Calculated properties

Task: estimate the DFT (r2SCAN) result for interstitial C at the (114)[1-10] symmetric tilt grain boundary in C11b WSi2 (most favorable segregation site, 1 solute per 0.82 nm²).
Answer: shortest C-Si distance from the solute 1.86 Å, shortest C-W distance from the solute 2.21 Å, Bader charge of the C solute -2.44 e and Voronoi volume of the C solute 9.6 Å³

Task: estimate the DFT (r2SCAN) result for an interstitial C atom at the Σ11 (113)[1-10] symmetric tilt boundary of fluorite-structured NiSi2 (most favorable segregation site, 1 solute per 0.72 nm²).
Answer: shortest C-Si distance from the solute 1.84 Å, shortest C-Ni distance from the solute 2.02 Å, Bader charge of the C solute -2.35 e and Voronoi volume of the C solute 11.1 Å³

Q: What does DFT (r2SCAN) give for interstitial C at the coincidence interface of C54 TiSi2(001) with Si-terminated 3C-SiC(111) (most stable site, one solute atom per 0.59 nm², matched at 3:7 surface cells, rotated by 10.7°, SiC strained by 1.6% and 1%, with a the shortest axis and c the longest) (remark: an idealized interface, with no sites tried inside the SiC)?
A: The shortest C-Si distance from the solute is 1.77 Å, the shortest C-Ti distance from the solute is 2.10 Å, the Bader charge of the C solute is -2.69 e and the Voronoi volume of the C solute is 10.4 Å³.